Relaxed structures from a DFT study of Al(CH3)3 adsorbed on Al/Rh-terminated RhAl(110) precovered with 3.0 CH2CHCH2 per nm²

They can include metastable forms and reference structures, such as a clean host or a free molecule. Learned potentials proposed many of the starting structures, and made any amorphous part.

A slab (Al33C12H24Rh32), relaxed in rev-vdW-DF2 with the first 32 atoms held:
101
Lattice="10.3569 0 0 -3.4523 9.7646 0 0 0 25" pbc="T T F"
Rh 0.863 1.221 6
Al 3.452 1.221 6
Rh 6.042 1.221 6
Al 8.631 1.221 6
Al 0 3.662 6
Rh 2.589 3.662 6
Al 5.178 3.662 6
Rh 7.768 3.662 6
Rh -0.863 6.103 6
Al 1.726 6.103 6
Rh 4.315 6.103 6
Al 6.905 6.103 6
Al -1.726 8.544 6
Rh 0.863 8.544 6
Al 3.452 8.544 6
Rh 6.042 8.544 6
Al 0 0 8.114
Rh 2.589 0 8.114
Al 5.178 0 8.114
Rh 7.768 0 8.114
Rh -0.863 2.441 8.114
Al 1.726 2.441 8.114
Rh 4.315 2.441 8.114
Al 6.905 2.441 8.114
Al -1.726 4.882 8.114
Rh 0.863 4.882 8.114
Al 3.452 4.882 8.114
Rh 6.042 4.882 8.114
Rh -2.589 7.324 8.114
Al 0 7.324 8.114
Rh 2.589 7.324 8.114
Al 5.179 7.324 8.114
Rh 0.859 1.222 10.187
Rh 6.051 1.199 10.218
Al 0.01 3.675 10.248
Rh 2.588 3.667 10.212
Rh 7.769 3.658 10.189
Rh -0.858 6.101 10.21
Al 1.724 6.104 10.237
Rh 4.338 6.085 10.202
Rh 6.019 8.546 10.215
Rh 0.838 8.563 10.199
Al 3.45 1.207 10.271
Al 8.624 1.212 10.268
Al 5.183 3.656 10.256
Al 6.891 6.097 10.27
Al -1.733 8.547 10.254
Al 3.459 8.554 10.263
Al 10.301 0.042 12.267
Al 1.771 2.406 12.287
Al 6.962 2.402 12.272
Rh -0.807 2.522 12.344
Al 3.416 4.942 12.316
Al 8.583 4.926 12.282
Al 0.067 7.319 12.303
Rh 2.619 7.373 12.279
Al 5.146 0.004 12.386
Rh 4.329 2.446 12.359
Rh 6.027 4.823 12.411
Rh 0.865 4.89 12.437
Rh -2.594 7.342 12.359
Al 5.189 7.294 12.379
Rh -0.916 9.732 12.412
Rh 7.773 0.004 12.542
C 4.552 2.687 14.51
C -0.496 3.025 14.456
C 5.016 4.056 14.511
C -0.058 4.42 14.49
C -2.448 7.622 14.515
C -1.309 8.51 14.521
C 2.039 0.158 14.557
C 6.381 4.432 14.557
C 1.296 4.809 14.618
Al 3.255 8.257 14.584
C 8.079 0.377 14.716
H 4.282 4.834 14.746
H -0.823 5.172 14.731
H 1.043 0.553 14.79
H 9.126 0.687 14.766
H 7.095 3.634 14.795
H -0.331 8.075 14.757
H 5.279 1.966 14.9
H 0.266 2.353 14.877
H 2.018 4.038 14.903
H 6.985 8.072 14.9
H 2.848 0.718 15.022
H 7.458 1.221 15.045
H 3.569 2.552 14.972
H 8.902 2.859 14.958
H 6.628 5.388 15.012
H 1.528 5.805 14.995
H -2.252 6.651 14.98
H 1.14 9.742 15.36
H 5.258 6.707 15.541
H 4.581 9.395 15.535
C 1.845 9.015 15.782
C 4.269 7.071 15.852
H 3.662 6.191 16.126
H 1.248 8.191 16.213
H 2.344 9.506 16.636
H 4.418 7.63 16.794

A slab (Al33C12H24Rh32), relaxed in rev-vdW-DF2 with the first 32 atoms held:
101
Lattice="10.3569 0 0 -3.4523 9.7646 0 0 0 25" pbc="T T F"
Rh 0.863 1.221 6
Al 3.452 1.221 6
Rh 6.042 1.221 6
Al 8.631 1.221 6
Al 0 3.662 6
Rh 2.589 3.662 6
Al 5.178 3.662 6
Rh 7.768 3.662 6
Rh -0.863 6.103 6
Al 1.726 6.103 6
Rh 4.315 6.103 6
Al 6.905 6.103 6
Al -1.726 8.544 6
Rh 0.863 8.544 6
Al 3.452 8.544 6
Rh 6.042 8.544 6
Al 0 0 8.114
Rh 2.589 0 8.114
Al 5.178 0 8.114
Rh 7.768 0 8.114
Rh -0.863 2.441 8.114
Al 1.726 2.441 8.114
Rh 4.315 2.441 8.114
Al 6.905 2.441 8.114
Al -1.726 4.882 8.114
Rh 0.863 4.882 8.114
Al 3.452 4.882 8.114
Rh 6.042 4.882 8.114
Rh -2.589 7.324 8.114
Al 0 7.324 8.114
Rh 2.589 7.324 8.114
Al 5.179 7.324 8.114
Rh 0.88 1.22 10.247
Rh 6.063 1.203 10.178
Rh 2.568 3.673 10.191
Al 5.185 3.661 10.234
Rh 7.768 3.66 10.229
Rh -0.875 6.108 10.177
Rh 4.309 6.095 10.22
Al 6.898 6.093 10.249
Rh 6.056 8.538 10.173
Rh 0.865 8.554 10.226
Al 3.45 1.208 10.26
Al 8.644 1.22 10.252
Al 0.006 3.652 10.279
Al 1.725 6.103 10.255
Al 3.451 8.539 10.261
Al -1.714 8.555 10.27
Rh 7.81 0.023 12.338
Rh 4.305 2.398 12.263
Al 6.841 2.432 12.315
Al -1.665 4.838 12.293
Al 3.499 4.812 12.325
Al -0.056 7.333 12.257
Rh 7.731 7.266 12.346
Al 5.151 7.365 12.266
Al -3.382 9.708 12.294
Rh 9.474 2.38 12.438
Al 1.732 2.483 12.39
Rh 0.886 4.929 12.358
Rh 6.061 4.889 12.432
Rh 2.598 7.302 12.412
Al 1.784 9.763 12.371
Rh -0.82 9.763 12.543
C 8.355 0.147 14.451
C 9.329 1.237 14.501
C 0.785 5.542 14.46
C 6.962 5.48 14.494
C 2.112 6.116 14.524
C 7.404 6.87 14.463
Al 3.616 1.623 14.565
C 8.935 2.595 14.572
C 5.606 5.088 14.6
C 2.406 7.498 14.609
H -0.012 6.248 14.739
C -0.898 9.329 14.735
H 0.002 0.996 14.792
H 7.871 2.767 14.776
H 7.728 4.743 14.756
H 2.916 5.406 14.75
H 4.891 5.879 14.85
H -0.552 8.293 14.81
H 5.299 8.965 14.837
H 7.405 0.395 14.933
H 6.656 7.563 14.876
H 1.592 8.166 14.899
H 5.366 4.111 15.017
H 0.685 4.602 15.004
H -1.991 7.021 14.961
H 3.38 7.791 15.003
H -1.951 9.353 15.036
H -0.756 3.311 15.052
H 1.261 2.759 15.17
H 3.101 0.027 15.587
C 2.237 2.588 15.647
H 5.957 2.078 15.699
H 5.618 0.345 15.779
C 5.149 1.34 15.832
H 2.622 3.572 15.967
H 2.049 2.012 16.571
H 4.776 1.461 16.866

A slab (Al33C12H24Rh32), relaxed in rev-vdW-DF2 with the first 32 atoms held:
101
Lattice="10.3569 0 0 -3.4523 9.7646 0 0 0 25" pbc="T T F"
Rh 0.863 1.221 6
Al 3.452 1.221 6
Rh 6.042 1.221 6
Al 8.631 1.221 6
Al 0 3.662 6
Rh 2.589 3.662 6
Al 5.178 3.662 6
Rh 7.768 3.662 6
Rh -0.863 6.103 6
Al 1.726 6.103 6
Rh 4.315 6.103 6
Al 6.905 6.103 6
Al -1.726 8.544 6
Rh 0.863 8.544 6
Al 3.452 8.544 6
Rh 6.042 8.544 6
Al 0 0 8.114
Rh 2.589 0 8.114
Al 5.178 0 8.114
Rh 7.768 0 8.114
Rh -0.863 2.441 8.114
Al 1.726 2.441 8.114
Rh 4.315 2.441 8.114
Al 6.905 2.441 8.114
Al -1.726 4.882 8.114
Rh 0.863 4.882 8.114
Al 3.452 4.882 8.114
Rh 6.042 4.882 8.114
Rh -2.589 7.324 8.114
Al 0 7.324 8.114
Rh 2.589 7.324 8.114
Al 5.179 7.324 8.114
Rh 0.857 1.231 10.175
Rh 6.042 1.211 10.241
Al 0.006 3.67 10.247
Rh 2.591 3.667 10.232
Rh 7.784 3.65 10.181
Rh -0.869 6.108 10.222
Al 1.72 6.102 10.233
Rh 4.333 6.089 10.183
Al -1.733 8.546 10.249
Rh 6.035 8.539 10.236
Rh 0.843 8.563 10.175
Al 3.459 1.224 10.27
Al 8.624 1.207 10.27
Al 5.181 3.658 10.254
Al 6.897 6.108 10.27
Al 3.46 8.554 10.257
Al 10.313 0.052 12.272
Al 1.768 2.405 12.293
Al 6.968 2.413 12.286
Rh -0.815 2.49 12.346
Rh 6.005 4.832 12.349
Al 8.568 4.923 12.276
Al 3.422 4.951 12.34
Al 0.067 7.338 12.306
Rh 2.606 7.36 12.257
Rh -0.898 9.725 12.344
Rh 4.339 2.474 12.431
Rh 0.853 4.891 12.423
Al 5.177 7.27 12.37
Rh -2.57 7.367 12.433
Al 1.679 9.749 12.378
Rh 4.305 9.749 12.537
C 6.141 4.113 14.429
C -0.276 4.332 14.433
C -1.521 9.578 14.443
C -0.526 2.903 14.467
C 5.386 2.852 14.473
C -2.504 8.491 14.484
C 3.978 2.797 14.588
H -1.166 4.959 14.576
C 0.982 4.953 14.627
C -2.133 7.131 14.589
Al 3.194 8.204 14.561
C 8.086 0.24 14.728
H 5.933 1.942 14.735
H 6.822 8.743 14.75
H 9.119 0.594 14.757
H 1.534 0.759 14.832
H 3.477 3.738 14.829
H 7.167 3.995 14.799
H -1.082 6.938 14.836
H 0.303 2.329 14.904
H 8.883 2.643 14.948
H -0.582 9.323 14.943
H 3.518 1.912 15.03
H 1.781 4.329 15.029
H 5.638 4.931 14.955
H 1.012 5.986 14.977
H 7.514 6.428 15.029
H 7.464 1.042 15.143
H 4.747 0.153 15.358
H 5.269 6.804 15.448
H 4.652 9.205 15.501
H 3.766 5.884 15.65
C 4.2 6.896 15.704
C 1.81 9.024 15.743
H 1.028 8.285 15.994
H 2.286 9.31 16.698
H 4.147 7.212 16.762

A slab (Al33C12H24Rh32), relaxed in rev-vdW-DF2 with the first 32 atoms held:
101
Lattice="10.3569 0 0 -3.4523 9.7646 0 0 0 25" pbc="T T F"
Rh 0.863 1.221 6
Al 3.452 1.221 6
Rh 6.042 1.221 6
Al 8.631 1.221 6
Al 0 3.662 6
Rh 2.589 3.662 6
Al 5.178 3.662 6
Rh 7.768 3.662 6
Rh -0.863 6.103 6
Al 1.726 6.103 6
Rh 4.315 6.103 6
Al 6.905 6.103 6
Al -1.726 8.544 6
Rh 0.863 8.544 6
Al 3.452 8.544 6
Rh 6.042 8.544 6
Al 0 0 8.114
Rh 2.589 0 8.114
Al 5.178 0 8.114
Rh 7.768 0 8.114
Rh -0.863 2.441 8.114
Al 1.726 2.441 8.114
Rh 4.315 2.441 8.114
Al 6.905 2.441 8.114
Al -1.726 4.882 8.114
Rh 0.863 4.882 8.114
Al 3.452 4.882 8.114
Rh 6.042 4.882 8.114
Rh -2.589 7.324 8.114
Al 0 7.324 8.114
Rh 2.589 7.324 8.114
Al 5.179 7.324 8.114
Rh 0.834 1.243 10.203
Al 3.457 1.224 10.238
Rh 6.069 1.194 10.183
Rh 2.564 3.675 10.186
Rh 7.769 3.657 10.203
Rh -0.871 6.108 10.198
Rh 4.305 6.106 10.203
Rh 0.898 8.526 10.198
Rh 6.055 8.539 10.2
Al 8.635 1.224 10.268
Al 5.168 3.642 10.25
Al 0.006 3.65 10.283
Al 1.733 6.106 10.266
Al 6.909 6.106 10.263
Al 3.448 8.54 10.286
Al -1.715 8.55 10.253
Rh 2.619 0.017 12.239
Rh 4.311 2.411 12.252
Al 6.831 2.454 12.311
Al -1.655 4.844 12.297
Al 3.526 4.812 12.324
Al -0.033 7.37 12.296
Al 5.139 7.351 12.283
Al -3.366 9.736 12.312
Al 5.187 0.008 12.443
Rh 7.822 0.023 12.373
Al 1.758 2.436 12.435
Rh 9.478 2.416 12.44
Rh 0.9 4.92 12.368
Rh 6.083 4.917 12.354
Rh 2.586 7.285 12.447
Rh 7.771 7.289 12.439
C 8.039 0.388 14.52
C 9.193 1.271 14.545
C 1.153 5.264 14.508
C 6.298 5.36 14.483
C 2.295 6.168 14.531
C 7.512 6.178 14.508
C 9.12 2.683 14.612
C 2.201 7.578 14.614
C 7.525 7.589 14.63
H -1.912 5.646 14.742
H -0.191 0.814 14.773
H 3.263 5.708 14.772
H 5.399 5.893 14.828
H 7.118 0.848 14.906
H 8.143 3.112 14.861
H 6.397 4.356 14.915
H 0.241 5.712 14.929
H 1.22 8.009 14.851
H 6.586 8.077 14.907
H -0.392 3.226 15.032
H 1.369 4.292 14.965
H -1.936 8.08 15.013
H 3.038 8.132 15.034
H 4.771 9.182 14.993
H 4.181 3.335 15.556
C 4.158 3.616 16.626
H 3.152 4.017 16.833
H 4.288 7.144 16.9
Al 5.593 4.887 17.112
H 4.255 2.671 17.187
H 7.586 3.201 17.286
H 5.994 7.453 17.326
H 8.185 4.876 17.371
C 5.143 6.772 17.49
C 7.36 4.209 17.67
H 4.855 6.884 18.55
H 7.403 4.142 18.771

A slab (Al32C9H15Rh32), relaxed in rev-vdW-DF2 with the first 32 atoms held:
88
Lattice="10.3569 0 0 -3.4523 9.7646 0 0 0 25" pbc="T T F"
Rh 0.863 1.221 6
Al 3.452 1.221 6
Rh 6.042 1.221 6
Al 8.631 1.221 6
Al 0 3.662 6
Rh 2.589 3.662 6
Al 5.178 3.662 6
Rh 7.768 3.662 6
Rh -0.863 6.103 6
Al 1.726 6.103 6
Rh 4.315 6.103 6
Al 6.905 6.103 6
Al -1.726 8.544 6
Rh 0.863 8.544 6
Al 3.452 8.544 6
Rh 6.042 8.544 6
Al 0 0 8.114
Rh 2.589 0 8.114
Al 5.178 0 8.114
Rh 7.768 0 8.114
Rh -0.863 2.441 8.114
Al 1.726 2.441 8.114
Rh 4.315 2.441 8.114
Al 6.905 2.441 8.114
Al -1.726 4.882 8.114
Rh 0.863 4.882 8.114
Al 3.452 4.882 8.114
Rh 6.042 4.882 8.114
Rh -2.589 7.324 8.114
Al 0 7.324 8.114
Rh 2.589 7.324 8.114
Al 5.179 7.324 8.114
Rh 0.833 1.244 10.204
Al 3.458 1.224 10.238
Rh 6.069 1.194 10.184
Rh 2.564 3.675 10.186
Rh 7.768 3.658 10.204
Rh -0.871 6.107 10.197
Rh 4.305 6.105 10.202
Rh 0.899 8.526 10.198
Rh 6.055 8.538 10.198
Al 8.635 1.225 10.267
Al 0.004 3.65 10.283
Al 5.169 3.643 10.253
Al 1.732 6.105 10.265
Al 6.908 6.104 10.266
Al 3.449 8.54 10.285
Al -1.714 8.551 10.254
Rh 2.62 0.017 12.241
Rh 4.309 2.409 12.252
Al 6.827 2.456 12.315
Al -1.659 4.845 12.296
Al 3.529 4.81 12.323
Al 5.143 7.349 12.281
Al -0.032 7.372 12.297
Al -3.366 9.736 12.309
Al 5.187 0.007 12.443
Rh 7.823 0.024 12.371
Al 1.757 2.437 12.432
Rh 9.473 2.414 12.445
Rh 0.895 4.92 12.366
Rh 6.081 4.917 12.364
Rh 2.589 7.285 12.446
Rh 7.771 7.296 12.431
C 8.075 0.374 14.513
C 9.204 1.295 14.543
C 1.149 5.259 14.507
C 6.238 5.365 14.498
C 2.314 6.131 14.522
C 7.482 6.128 14.504
C 9.079 2.703 14.612
C 2.265 7.543 14.624
C 7.568 7.538 14.626
H -1.958 5.556 14.709
H 3.276 5.642 14.736
H -0.167 0.87 14.777
H 8.085 3.101 14.845
H 7.145 0.801 14.912
H 0.25 5.73 14.929
H 5.383 5.95 14.868
H 1.305 8.002 14.884
H 6.659 8.069 14.927
H -0.452 3.279 15.028
H 1.34 4.279 14.96
H 6.291 4.399 15.01
H -1.866 7.982 15.002
H 3.131 8.064 15.03
H 4.843 9.17 14.977
